Calculated properties

## GeSi3O8 (P2/m), neutral Ge vacancy, 48-atom cell
HSE06 results
net μ$_{spin}$ per cell: 4 Bohr magnetons
maximum site-projected spin moment: 0.463 Bohr magnetons

## Rb$_3$InS$_3$ (C2/m), neutral point defect V$_{\mathrm{Rb}}$ (next to 6 S), 28 atoms/cell
revPBE results
net μ$_{spin}$ per cell: 0.990 Bohr magnetons
maximum site-projected spin moment: 0.165 Bohr magnetons

## MoCrS$_2$Se$_2$ (P3m1), point defect I$_{\mathrm{Se}}$ (next to 3 Mo), with 12.5% iodine
PBE results
remark: doubtful: the moment doesn't fit the electron count, so bands are partly filled on this k-mesh
net μ$_{spin}$ per cell: 0.678 Bohr magnetons
maximum site-projected spin moment: 0.162 Bohr magnetons

## LiF (Fm-3m), Se substituting for F, 1 in 16
PBE results
net μ$_{spin}$ per cell: 1 Bohr magnetons
maximum site-projected spin moment: 0.669 Bohr magnetons

## CrAl$_3$O$_6$ (R3), point defect Cd$_{\mathrm{Al}}$ (site 2 of 3), site fraction 1/12
PBE results
net μ$_{spin}$ per cell: 11 Bohr magnetons
maximum site-projected spin moment: 2.726 Bohr magnetons

## Ba$_3$SrH$_6$N$_2$Se$_{12}$ (P$\bar{6}$), point defect P$_{\mathrm{Se}}$ (2-fold site), site fraction 1/12
r2SCAN results
net μ$_{spin}$ per cell: 1 Bohr magnetons

## rhombohedral aluminum carbide, neutral point defect V$_{\mathrm{C}}$ (6-fold site), 28-atom supercell at -1.5% (0001) epitaxial strain
TPSS results
remark: doubtful: the moment doesn't fit the electron count, so bands are partly filled on this k-mesh
net μ$_{spin}$ per cell: 0.657 Bohr magnetons
maximum site-projected spin moment: 0.021 Bohr magnetons

## InAlSb$_2$ (P3m1), neutral point defect V$_{\mathrm{In}}$, 36 atoms/cell
PBE results
remark: doubtful
net μ$_{spin}$ per cell: 0.224 Bohr magnetons
maximum site-projected spin moment: 0.066 Bohr magnetons

## 2H-silicon carbide, point defect N$_{\mathrm{C}}$, site fraction 1/24
TPSS results
remark: doubtful
net μ$_{spin}$ per cell: 0.223 Bohr magnetons
maximum site-projected spin moment: 0.002 Bohr magnetons

## ScVBr6 (P-31m), Mg substituting for Sc, 1 in 6
LDA results
net μ$_{spin}$ per cell: 11 Bohr magnetons
maximum site-projected spin moment: 1.729 Bohr magnetons

## cristobalite-type BPO4 (I-4), neutral P vacancy, 30-atom cell
vdW-DF-cx results
net μ$_{spin}$ per cell: 1 Bohr magnetons
maximum site-projected spin moment: 0.237 Bohr magnetons

## GeSn$_3$Si$_2$N$_8$ (C2), neutral point defect V$_{\mathrm{Sn}}$ (site 2 of 2), 28 atoms/cell
PBEsol results
net μ$_{spin}$ per cell: 4 Bohr magnetons

## Mg$_3$SSe$_2$ (P$\bar{3}$m1), point defect Al$_{\mathrm{Mg}}$ (next to 6 Se), with 16.7% aluminum
r2SCAN results
remark: doubtful
net μ$_{spin}$ per cell: 0.344 Bohr magnetons
maximum site-projected spin moment: 0.088 Bohr magnetons

## Ge$_3$Si$_3$N$_8$ (Pm), neutral point defect Si$_{\mathrm{N}}$ (site 8 of 8), 28 atoms/cell
LDA results
remark: doubtful
net μ$_{spin}$ per cell: 0.499 Bohr magnetons
maximum site-projected spin moment: 0.077 Bohr magnetons

## In$_2$Al$_2$AsPSb$_2$ (Pmm2), point defect Sn$_{\mathrm{Al}}$ (next to 2 P and 2 Sb), with 25% tin
PBE results
remark: doubtful
net μ$_{spin}$ per cell: 0.468 Bohr magnetons
maximum site-projected spin moment: 0.075 Bohr magnetons

## Si$_2$GeO$_6$ (C2), point defect Ag$_{\mathrm{Ge}}$, site fraction 1/4
r2SCAN results
net μ$_{spin}$ per cell: 1 Bohr magnetons
maximum site-projected spin moment: 0.293 Bohr magnetons

## Mg$_2$Hg$_2$SeTe$_3$ (Pmm2), point defect Sb$_{\mathrm{Te}}$ (site 2 of 2), with 16.7% antimony
PBE results
remark: doubtful: the moment doesn't fit the electron count, so bands are partly filled on this k-mesh
net μ$_{spin}$ per cell: 0.698 Bohr magnetons
maximum site-projected spin moment: 0.125 Bohr magnetons

## MnSiN2 (Pna21), Ga substituting for Si, 1 in 8
r2SCAN results
remark: doubtful
net μ$_{spin}$ per cell: 0.101 Bohr magnetons
maximum site-projected spin moment: 3.768 Bohr magnetons

## CsMnSb (P4/nmm), neutral point defect Mn$_{\mathrm{i}}$, 24 atoms/cell
PBEsol results
net μ$_{spin}$ per cell: 3.013 Bohr magnetons
maximum site-projected spin moment: 3.818 Bohr magnetons

## CdSnF$_6$ (R$\bar{3}$), neutral point defect V$_{\mathrm{Cd}}$, 32 atoms/cell
vdW-DF-C09 results
net μ$_{spin}$ per cell: 2 Bohr magnetons
maximum site-projected spin moment: 0.226 Bohr magnetons

## ScAl$_3$O$_6$ (R3), point defect N$_{\mathrm{O}}$ (site 1 of 2), site fraction 1/24
r²SCAN+rVV10 results
net μ$_{spin}$ per cell: 1 Bohr magnetons
maximum site-projected spin moment: 0.597 Bohr magnetons

## SnGeSiN4 (Pm), Ga substituting for Ge (site 1 of 2), 1 in 4
LAK results
net μ$_{spin}$ per cell: 1 Bohr magnetons
maximum site-projected spin moment: 0.364 Bohr magnetons

## Na6Cl5Br (P2/m), neutral Na vacancy (site 4 of 4), 24-atom cell
rSCAN results
net μ$_{spin}$ per cell: 1 Bohr magnetons
maximum site-projected spin moment: 0.190 Bohr magnetons

## CdMgSSe (Pmm2), point defect As$_{\mathrm{S}}$, site fraction 1/8
LDA results
net μ$_{spin}$ per cell: 1 Bohr magnetons
maximum site-projected spin moment: 0.636 Bohr magnetons